Calculated properties

ScNpO4 (space group Cmmm) by r2SCAN+U -> Np spin moment magnitude (with SOC) 1.68 μB